PuNi3-type Ni$_3$Y, H$_{\mathrm{i}}$ / DFT-r2SCAN / single-atom hydrogen binding energy in the host 0.20 eV / volume change on inserting one H atom 3.2 Å3 / net cell magnetic moment change ΔM for one added H atom -0.57 μB
PdMgSm (P$\bar{6}$2m), H$_{\mathrm{i}}$ / DFT-r2SCAN (remark: 4f moments left out) / single-atom hydrogen binding energy in the host 0.35 eV / volume change on inserting one H atom 3.8 Å3 / net cell magnetic moment change ΔM for one added H atom 0.00 μB
Ta3BeB5 (Amm2), interstitial H / DFT-r2SCAN / single-atom hydrogen binding energy in the host -1.59 eV / volume change on inserting one H atom 2.3 Å3 / net cell magnetic moment change ΔM for one added H atom 0.00 μB
RhPrGe$_3$ (I4mm), H$_{\mathrm{i}}$ / DFT-r2SCAN (remark: 4f moments left out) / single-atom hydrogen binding energy in the host -0.66 eV / volume change on inserting one H atom 3.7 Å3 / net cell magnetic moment change ΔM for one added H atom 0.00 μB